{"formula": "(100)-oriented Si slab with a 2×1 reconstruction and every dimer atom singly terminated by Br", "case": "one impact of a neutral 50 eV Ar atom, impinging normally, impact parameters 0.93 Å (Br, 2.1 Å above the top) and 0.70 Å (Si, at the top), slab 0 K, depth below the host's uppermost atom, negative if above", "xc": "r²SCAN molecular dynamics", "remark": "one trajectory, not a mean", "projectile kinetic energy Ek at time 0.8 fs [eV]": 50.02, "projectile kinetic energy Ek at time 5 fs [eV]": 49.97, "projectile kinetic energy Ek at time 9.2 fs [eV]": 49.28, "projectile kinetic energy Ek at time 13.5 fs [eV]": 44.95, "projectile kinetic energy Ek at time 18.2 fs [eV]": 29.65, "projectile kinetic energy Ek at time 20.4 fs [eV]": 22.53}